First-principles data

* CoSi2 [Fm-3m], O trapped at a vacancy of Co: r2SCAN+rVV10 on rescaled r2SCAN geometries (remark: not checked against measurements) base-10 logarithm of the number of vacancies per host atom needed to bind half of the oxygen atoms at 100 °C -16.4, base-10 logarithm of the number of vacancies per host atom needed to bind half of the oxygen atoms at 400 °C -9.1, base-10 logarithm of the number of vacancies per host atom needed to bind half of the oxygen atoms at 800 °C -5.7
* titanium carbide TiC [No. 225], bound O–vacancy pair, with the vacancy on the Ti site,: PBEsol on rescaled r2SCAN geometries (remark: not checked against measurements; the lone vacancy reconstructs, with host C displaced off the lattice sites) base-10 logarithm of the number of vacancies per host atom needed to bind half of the oxygen atoms at 100 °C -47.5, base-10 logarithm of the number of vacancies per host atom needed to bind half of the oxygen atoms at 400 °C -26.2, base-10 logarithm of the number of vacancies per host atom needed to bind half of the oxygen atoms at 800 °C -16.3
* NbN [P-6m2], O trapped at a vacancy of N: RPBE on rescaled r2SCAN geometries (remark: not checked against measurements) base-10 logarithm of the number of vacancies per host atom needed to bind half of the oxygen atoms at 100 °C -77.0, base-10 logarithm of the number of vacancies per host atom needed to bind half of the oxygen atoms at 400 °C -43.0, base-10 logarithm of the number of vacancies per host atom needed to bind half of the oxygen atoms at 800 °C -27.2
* vanadium carbide VC [No. 225], bound O–vacancy pair, with the vacancy on the C site,: r2SCAN+rVV10 on rescaled r2SCAN geometries (remark: not checked against measurements; run without spin, though r2SCAN would give the crystal moments) base-10 logarithm of the number of vacancies per host atom needed to bind half of the oxygen atoms at 100 °C -42.8, base-10 logarithm of the number of vacancies per host atom needed to bind half of the oxygen atoms at 400 °C -23.4, base-10 logarithm of the number of vacancies per host atom needed to bind half of the oxygen atoms at 800 °C -14.5